## tetragonal Ga<sub>4</sub>IrNi<sub>3</sub> (space group I4/mmm)
r²SCAN results
bulk modulus: 187 GPa

## monoclinic C<sub>8</sub>H<sub>8</sub>BF<sub>2</sub>LiN<sub>2</sub>O<sub>4</sub> (space group P2<sub>1</sub>/m)
r²SCAN+rVV10 results
bulk modulus: 16 GPa